First-principles data

* α-cristobalite SiO2(101) with 4.9 single silanols per nm², etch step (*O)2SiF2 + CH2F2(g) → (*O)SiF3 + *OCH2F (CH2F2 breaking the Si-O back bond; once the site has reacted with 1 HF), 1.63 nm² cell: HSE06-D3(BJ)//r2SCAN+rVV10 calculated electronic gap of the starting thin slab model, counting surface states 7.72 eV, vacuum-referenced highest occupied eigenvalue of the slab prior to the step -9.14 eV, pre-reaction lowest unoccupied energy level of the slab with respect to vacuum -1.41 eV, calculated thin-slab bandgap (transition state, surface states included) 3.79 eV, calculated gap between the highest occupied and lowest unoccupied levels of the thin slab with adsorbed products, including surface states 7.61 eV
* fluorine-passivated Si(100)-2×1 surface with one fluorine atom on each dimer atom, etch step (*Si)2(*SiF)SiF + H2O(g) + H2O(g) → (*Si)2(*SiF)Si(OH) + HF(g) + H2O(g) (H2O replacing F, with a second H2O as the proton's relay), 1.18 nm² cell: HSE06-D3(BJ)//r2SCAN+rVV10 (remark: its k-points omit Γ, so the gap may be too wide) calculated electronic gap of the starting thin slab model, counting surface states 1.88 eV, vacuum-referenced highest occupied eigenvalue of the slab prior to the step -7.12 eV, pre-reaction lowest unoccupied energy level of the slab with respect to vacuum -5.24 eV, calculated band gap E_g of the thin slab after reaction (surface states included, any gas-phase product removed) 1.88 eV, vacuum-referenced energy of the slab's highest occupied state after reaction and desorption of any volatile product -6.76 eV, lowest unoccupied energy level of the slab relative to vacuum after the reaction step and removal of any gaseous product -4.88 eV
* clean β-Si3N4(0001) surface, etch step NF3(g) → 3 F (each on 1 Si) + N (on 1 N), with the surface's Si-N parted (NF3 breaking its N-F bond), 1.50 nm² cell: HSE06-D3(BJ)//r2SCAN+rVV10 (remark: the surface is metastable, as it has a lower form) calculated electronic gap of the starting thin slab model, counting surface states 3.77 eV, vacuum-referenced highest occupied eigenvalue of the slab prior to the step -6.76 eV, pre-reaction lowest unoccupied energy level of the slab with respect to vacuum -2.99 eV, calculated gap between the highest occupied and lowest unoccupied levels of the thin slab with adsorbed products, including surface states 2.88 eV
* hydrogen-passivated Ge(100)-2×1 surface with one hydrogen atom on each dimer atom, etch step (*Ge)2(*GeH)GeH + HF(g) + H2O(g) → (*Ge)(*GeH)GeHF + *GeH + H2O(g) (HF breaking the Ge-Ge back bond, with H2O as the proton's relay), 1.28 nm² cell: HSE06-D3(BJ)//r2SCAN+rVV10 (remark: its k-points omit Γ, so the gap may be too wide) calculated electronic gap of the starting thin slab model, counting surface states 1.75 eV, vacuum-referenced highest occupied eigenvalue of the slab prior to the step -5.11 eV, pre-reaction lowest unoccupied energy level of the slab with respect to vacuum -3.36 eV, calculated thin-slab bandgap (transition state, surface states included) 1.61 eV, calculated band gap E_g of the thin slab after reaction (surface states included, any gas-phase product removed) 1.77 eV, vacuum-referenced energy of the slab's highest occupied state after reaction and desorption of any volatile product -5.39 eV